Q: What does ωB97M-V/SMD//B3LYP-D4 give for Si(OH)3-OH(aq) hydrolysis via Si–O scission (associative reaction in pure water with 2 more waters included explicitly) (remark: this method missed its lab check; in ωB97M-V/SMD it lies below a neighboring minimum, so is no barrier from that side)?
A: The Gibbs free energy of the first transition state (Si-O bond formation and 2 H transfers) relative to the separated reactants at 25 °C is 95.8 kJ/mol and the ΔG‡ of TS2 (Si–O scission with 2 H transfers, 25 °C) measured from the separated reactants is 96.4 kJ/mol.

Q: What does PBE0-D3(BJ)/SMD//B3LYP-D4 give for the oxidation reaction between H2O2(aq) and the silicon-carbon bond of Si(OH)F2-CH3 (cluster representation of a low-permittivity organosilicate) (3 additional explicit water molecules, 1 M etchant, stepwise oxidation) (remark: this method missed its lab check; in ωB97M-V/SMD it lies below a neighboring minimum, so is no barrier from that side)?
A: The ΔG‡(TS1) vs. separated reactants (Si–O formation + H transfer, 25 °C) is 49.5 kJ/mol.